DFT results

Crystal, Space group, Functional, Remark, Result
VCo₈, "I4/mmm, tetragonal", r2SCAN, doubtful, lowest Γ-point phonon frequency excluding acoustic modes (imaginary reported as negative) 179.3 cm^-1
ordered SrMg₀.₈Zn₀.₂, "P4/mmm, tetragonal", PBEsol, -, lowest Γ-point phonon frequency excluding acoustic modes (imaginary reported as negative) 41.65 cm^-1
CoPt₂Ni, "R3̄m, rhombohedral", EAM (force field), -, lowest Γ-point phonon frequency excluding acoustic modes (imaginary reported as negative) 53.57 cm^-1
Sc₂Te₃, "P2₁/m, monoclinic", PBEsol, -, lowest Γ-point phonon frequency excluding acoustic modes (imaginary reported as negative) 54.34 cm^-1
RhCu₃Ga₃, "P6₃/m, hexagonal", PBEsol, -, lowest Γ-point phonon frequency excluding acoustic modes (imaginary reported as negative) 68.87 cm^-1
Hf₅C₄N, "I4/m, tetragonal", PET-OMat-S (machine-learned potential), -, lowest Γ-point phonon frequency excluding acoustic modes (imaginary reported as negative) 145.2 cm^-1
CaPtGe, "Imm2, orthorhombic", PET-OMAD-S (machine-learned potential), -, lowest Γ-point phonon frequency excluding acoustic modes (imaginary reported as negative) 73.57 cm^-1
Ti3Mo2Co, P4/mmm, EAM (force field), -, lowest Γ-point phonon frequency excluding acoustic modes (imaginary reported as negative) 118.1 cm^-1
BaSn₅Te₆, "C2/m, monoclinic", SevenNet-0 (machine-learned potential), -, lowest Γ-point phonon frequency excluding acoustic modes (imaginary reported as negative) -30.65 cm^-1
Ni₃Cu₅In₄, "P3̄m1, trigonal", PBEsol, -, lowest Γ-point phonon frequency excluding acoustic modes (imaginary reported as negative) 27.13 cm^-1
TaW₄Mo, "P3̄m1, trigonal", PET-OMAD-S (machine-learned potential), -, lowest Γ-point phonon frequency excluding acoustic modes (imaginary reported as negative) 138.4 cm^-1
MgHfZrPd, "P4mm, tetragonal", PBEsol, -, lowest Γ-point phonon frequency excluding acoustic modes (imaginary reported as negative) 119.9 cm^-1
MgY₂Te₄, "C2/m, monoclinic", PET-OMat-S (machine-learned potential), -, lowest Γ-point phonon frequency excluding acoustic modes (imaginary reported as negative) 55.65 cm^-1
SrPb₂F₆, "Immm, orthorhombic", PBEsol, -, lowest Γ-point phonon frequency excluding acoustic modes (imaginary reported as negative) 54.64 cm^-1
WRuCu₂Al₆, "Amm2, orthorhombic", PBEsol, -, lowest Γ-point phonon frequency excluding acoustic modes (imaginary reported as negative) 80.27 cm^-1
Mg₂ScZn, "I4/mmm, tetragonal", PBEsol, -, lowest Γ-point phonon frequency excluding acoustic modes (imaginary reported as negative) 95.12 cm^-1
BaIrRhB₂, "I4̄m2, tetragonal", PBEsol, -, lowest Γ-point phonon frequency excluding acoustic modes (imaginary reported as negative) 78.06 cm^-1
Y2IrIn, P4/mmm, SevenNet-0 (machine-learned potential), doubtful: it relaxed to a cell whose proportions differ from the given one's by over 8%, lowest Γ-point phonon frequency excluding acoustic modes (imaginary reported as negative) 57.43 cm^-1
Ag₅Cu, "P3̄m1, trigonal", EAM (force field), -, lowest Γ-point phonon frequency excluding acoustic modes (imaginary reported as negative) 37.22 cm^-1
La2Ta2O5Se2, I4/mmm, PBEsol, -, lowest Γ-point phonon frequency excluding acoustic modes (imaginary reported as negative) 42.96 cm^-1
HgZn₄STe₄, "Imm2, orthorhombic", Stillinger-Weber (force field), -, lowest Γ-point phonon frequency excluding acoustic modes (imaginary reported as negative) 46.86 cm^-1
CsRbBr₂F₂, "I4mm, tetragonal", PBEsol, -, lowest Γ-point phonon frequency excluding acoustic modes (imaginary reported as negative) 38.38 cm^-1
Pd4In3Al, P4/mmm, SevenNet-0 (machine-learned potential), -, lowest Γ-point phonon frequency excluding acoustic modes (imaginary reported as negative) 41.34 cm^-1
ordered GaSe₀.₇₅S₀.₂₅, "Pmc2₁, orthorhombic", rVV10, -, lowest Γ-point phonon frequency excluding acoustic modes (imaginary reported as negative) 18.23 cm^-1
Pd2AuCuSn4, P-3m1, PET-MAD-S 1.6 (machine-learned potential), -, lowest Γ-point phonon frequency excluding acoustic modes (imaginary reported as negative) 53.94 cm^-1
RbMgAgTe2, I-4m2, SOGGA, -, lowest Γ-point phonon frequency excluding acoustic modes (imaginary reported as negative) 49.86 cm^-1; mean high-frequency relative permittivity 6.553; directionally averaged long-wavelength refractive index 2.560
SrRuSi₂, "P2₁/m, monoclinic", PBEsol, -, lowest Γ-point phonon frequency excluding acoustic modes (imaginary reported as negative) 100.3 cm^-1
Zr₂TiIr₂In₃, "Amm2, orthorhombic", MACE-MPA-0 (machine-learned potential), -, lowest Γ-point phonon frequency excluding acoustic modes (imaginary reported as negative) 64.21 cm^-1
Ti₂PtCuAl₂, "P6̄m2, hexagonal", PET-OMAD-S (machine-learned potential), -, lowest Γ-point phonon frequency excluding acoustic modes (imaginary reported as negative) 74.34 cm^-1
MgSc₂SnO₆, "P3̄m1, trigonal", rigid-ion Morse (force field), -, lowest Γ-point phonon frequency excluding acoustic modes (imaginary reported as negative) 39.85 cm^-1
Y₂Sb, "I4/mmm, tetragonal", PBEsol, -, lowest Γ-point phonon frequency excluding acoustic modes (imaginary reported as negative) 73.32 cm^-1
AuCu₂Sn₃, "P3̄m1, trigonal", PBEsol, -, lowest Γ-point phonon frequency excluding acoustic modes (imaginary reported as negative) 39.90 cm^-1